Task: estimate the revTPSS result for InFeMn6O2 (Fm-3m) (remark: doubtful: it includes the strain energy of another functional's geometry).
Answer: E_form -0.23 eV per atom

Task: estimate the evGW@r2SCAN result for C14H8Se2 (P2_1/c) (+2% biaxial strain in the (100) plane, other dimensions held).
Answer: computed minimum vertical band gap 4.705 eV

Task: estimate the PET-OMat-S+D3(BJ) (machine-learned potential) result for Tl4CuAg3Te8 (P-4).
Answer: elastic stiffness c44 16.40 GPa, Poisson's ratio from the Hill-averaged bulk and shear moduli 0.371, longitudinal wave velocity of the polycrystalline aggregate 2.807 km s⁻¹, speed of sound (shear waves, polycrystal) 1.269 km s⁻¹ and Debye temperature ΘD from the average sound velocity 132.0 K

Q: What does rVV10 give for C12H4F4Cl2Se2 (P-1) (-0.5% uniaxial strain along [010]) (remark: doubtful)?
A: The harmonic mean of the directional hole effective masses is 1.092 m_e.